PET-MAD-S 1.6 (machine-learned potential) gives Zr5TeS3 in Cm a formation energy from the elements of -1.34 eV/atom.